Simulation summary

Sc2InN3 [P-3m1, no. 164] | PBE | heat of formation -1.20 eV/atom
Cd2HgS3 [I-4m2] | PBEsol+D3 | heat of formation -0.66 eV/atom
TaWMo2 [Fm-3m] | r²SCAN | heat of formation -0.14 eV/atom
hexagonal TiB2 | PBE | heat of formation -1.06 eV/atom [observed: formation enthalpy -72 kcal/mol, or -1.04 eV/atom (298 K)]
AgCuSn [F-43m, no. 216] | PBE | heat of formation 0.05 eV/atom
LaSn2Pb [P4/mmm, no. 123] | WC | heat of formation -0.58 eV/atom
Mo3Cu [Pm-3m, no. 221] | PBEsol | heat of formation 0.19 eV/atom
HfAu2Al [Fm-3m, no. 225] | PBEsol | heat of formation -0.55 eV/atom
Y3LuNi4Sb4 [P-43m, no. 215] | PBEsol | heat of formation -0.94 eV/atom
SrSn2Si2 [P-3m1, no. 164] | PBE | heat of formation -0.11 eV/atom
Ni3P [P6322, no. 182] | LDA (remark: doubtful: it includes the strain energy of another functional's geometry) | heat of formation -0.15 eV/atom [observed: Ni3P (I-4): formation enthalpy -47.83 kcal/mol (298 K)]
wurtzite CdS [P63mc, no. 186] | r2SCAN+D4 | heat of formation -0.83 eV/atom [observed: formation enthalpy -162 kJ/mol, or -0.84 eV/atom (α (hexagonal), 298 K)]
K4H3I [Pm-3m, no. 221] | PET-OMAD-S (machine-learned potential) | heat of formation -0.44 eV/atom
KBa3 [Fm-3m, no. 225] | r2SCAN+D4 (remark: doubtful: it includes the strain energy of another functional's geometry) | heat of formation 0.14 eV/atom
NbMo2Pt [P42/mmc, no. 131] | PBEsol | heat of formation -0.22 eV/atom
BAl2As3 [P3m1, no. 156] | LDA (remark: doubtful: it includes the strain energy of another functional's geometry) | heat of formation -0.15 eV/atom
Hf2TiC2N [P3m1, no. 156] | PET-OMAD-S (machine-learned potential) | heat of formation -1.33 eV/atom
ZrTi2B6 [R-3m, no. 166] | PBE | heat of formation -1.01 eV/atom
ScAlGaN3 [P3m1] | PBE | heat of formation -0.97 eV/atom
TaNb2CN2 [P-6m2, no. 187] | rVV10 | heat of formation -0.88 eV/atom
Al4P3Sb [R3m] | PBEsol | heat of formation -0.40 eV/atom
Cd2BeSeTe2 [I-4m2, no. 119] | PBE | heat of formation -0.44 eV/atom
RhIrAl2 [P4/mmm, no. 123] | PBEsol | heat of formation -1.02 eV/atom
GaBPSb [P3m1, no. 156] | r²SCAN | heat of formation -0.09 eV/atom
B2 YAu [Pm-3m, no. 221] | AM05 | heat of formation -0.84 eV/atom
NbAl [I41/amd, no. 141] | PET-MAD-S 1.6 (machine-learned potential) | heat of formation -0.33 eV/atom
In2PN [R3m, no. 160] | PBEsol | heat of formation 0.06 eV/atom
Ba2PI [R-3m, no. 166] | LDA | heat of formation -1.60 eV/atom
VNbN2 [P-6m2] | AM05 | heat of formation -1.22 eV/atom
TiSnC2 [P-4m2] | r²SCAN (remark: doubtful: it includes the strain energy of another functional's geometry) | heat of formation 0.23 eV/atom
LaYNb2O8 [C2] | PBEsol | heat of formation -3.27 eV/atom
MoAl2 [P6/mmm] | PET-OMat-S (machine-learned potential) | heat of formation -0.15 eV/atom